Calculated properties

Compound & Symmetry & Case & Functional & Remark & Result \\
\hline
rhombohedral SnPtO$_{2}$ & No. 166 & - & TPSS & doubtful: it includes the strain energy of another functional's geometry & E$_{form}$ -0.71 eV per atom \\
rhombohedral AlScN$_{2}$ & No. 160 & -0.8% uniaxial strain along [1-100] & DFT-PBEsol & - & longitudinal sound velocity v$_{l}$ (polycrystalline) 8.467 km/s; polycrystalline transverse sound velocity 4.047 km/s; θ$_{D}$ from elastic constants 587.2 K \\
monoclinic CdZnSe$_{2}$ & No. 8 & - & PET-OMAD-S (machine-learned potential) & - & polycrystalline transverse sound velocity 1.888 km/s; θ$_{D}$ from elastic constants 215.5 K \\
SrWS4 & I41/a & - & DFT-PBEsol & without LO-TO splitting & ω$_{max}$(Γ) 474 1/cm \\
tetragonal ScInN$_{2}$ & No. 115 & - & PET-OMAD-S (machine-learned potential) & - & E$_{form}$ -0.86 eV per atom \\
rock-salt boron nitride & - & - & revPBE+D3(BJ) & - & total energy per atom referenced to the zinc-blende (B3) structure 1737 meV per atom \\
tetragonal PdNi & No. 141 & on the lattice of NiCu & DFT-PBEsol & - & net spin moment 0.50 μ_B/atom \\
SrZn5 & P6/mmm & - & LDA (VWN) & - & average DOS within approximately ±0.2 eV of the Fermi level 0.399 states/eV per atom \\